Simulation summary

A Sb_Ge-V_Ge pair in α-Ge (at the measured lattice, charge -2, spin 1/2, about Cs symmetry, nucleus: Ge with 4 Ge at 2.45 to 2.46 Å, 4.3 Å from the atom with the most spin, mean of 2 alike) was studied in PBEsol on HSE06 geometries (remark: probably depends on the cell's size; the isotropic part lacks core polarization), where its isotropic ⁷³Ge hyperfine constant equals -3.47 MHz and its ⁷³Ge dipolar hyperfine constant T (A∥ = a_iso + 2T) equals -0.94 MHz.

The point defect S_Si in zincblende SiGe (F-43m) (an ordered alloy, charge +1, spin 1/2, about Td symmetry, nucleus: Ge with 4 Si at 2.40 Å, 6.69 Å from the atom with the most spin, mean of 12 alike) was studied in DD-PBE0 on HSE06 geometries (remark: the isotropic part lacks core polarization), where its isotropic ⁷³Ge hyperfine constant equals -3.31 MHz and its ⁷³Ge dipolar hyperfine constant T (A∥ = a_iso + 2T) equals -0.01 MHz.